DFT results

Within DFT-r2SCAN, VCrN (P3̄1m) is found to have a theoretical energy gap of 0.00 eV.
Within LAK, Ta4PdCu (P4/mmm) is found to have a theoretical energy gap of 0.00 eV.
Hf₇Mo (I4/mmm) (using the Ta₇Mo cell parameters) was studied in DFT-PBEsol, where its theoretical energy gap equals 0.00 eV.
Within DFT-HSE06, ScHfPt₄Si₂ (Amm2) is found to have a theoretical energy gap of 0.00 eV.
Within DFT-HSE06, CrNiF₆ (R3̄) ((0001)-plane biaxial strain: -3%) is found to have a theoretical energy gap of 2.69 eV.
NbRuFeIn (F4̄3m) ((001)-plane biaxial strain: +1.5%) was studied in DFT-HSE06, where its theoretical energy gap equals 0.86 eV.
Within DFT-HSE06, TiNi₄Al₅ (P4/mmm) ((001)-plane biaxial strain: +2%) is found to have a theoretical energy gap of 0.00 eV.
Within DFT-HSE06, CN (Pnnm) is found to have a theoretical energy gap of 5.36 eV.
Within DFT-HSE06, ordered In₀.₅Sc₀.₅N (P3̄m1) (P3̄m1 ordering, 50% unlike pairs) is found to have a theoretical energy gap of 2.10 eV.
As2S2Se (R3m) was studied in GW (G₀W₀@r²SCAN), where its theoretical energy gap equals 0.93 eV. As measured, As2S2Se (amorphous) has an optical gap of 2.1 eV.
Within DFT-r2SCAN, Ag₂B₂S₂TeSe (C2) is found to have a theoretical energy gap of 1.47 eV.
beta-Bi₂O₃ was studied in DFT-PBEsol, where its theoretical energy gap equals 1.35 eV. Experimentally, it has a band gap of 2.58 eV (β, indirect).
Within v2-sregTM, NbSnPtTe₆ (R3) is found to have a theoretical energy gap of 0.00 eV.
Hf2ZrGeO8 (Cmmm) was studied in DFT-PBEsol, where its theoretical energy gap equals 2.42 eV.
Within OFR2, CoSi₂ (C2/m) is found to have a theoretical energy gap of 0.00 eV.
zircon (ZrSiO₄) ((110)-plane biaxial strain: +1%) was studied in HSEsol, where its theoretical energy gap equals 6.37 eV. In the lab, unstrained ZrSiO4 (body-centred tetragonal, I41/amd) shows a band gap of 6.5 eV (approximate).
NbIrSi (P6̄2m) was studied in DFT-HSE06, where its theoretical energy gap equals 0.00 eV.
TaCr₄Al₃ (P4/mmm) was studied in PBEsol+DMFT, where its theoretical energy gap equals 0.00 eV.
Si₂SO₃ (C2) (C2 ordering, 54% unlike pairs) was studied in DSH, where its theoretical energy gap equals 7.92 eV.
In₃Ga₂BSb₆ (P3m1) ((112̄0)-plane biaxial strain: +2%) was studied in DFT-PBEsol, where its theoretical energy gap equals 0.00 eV.
Within HSEsol+SOC, MoWCoNi₂Si₄ (C2) (C2 ordering, 100% unlike pairs) is found to have a theoretical energy gap of 0.00 eV.
Within rMS-RPBEl, CaAu₅Si₂ (Immm) (ε_[010] = +1%, uniaxial) is found to have a theoretical energy gap of 0.00 eV.
Within DFT (LDA), Ge₄Sn₄S₂Te₅Se (P2/m) is found to have a theoretical energy gap of 0.00 eV.
Within DFT-HSE06, CdTlSbS (R3m) is found to have a theoretical energy gap of 0.00 eV.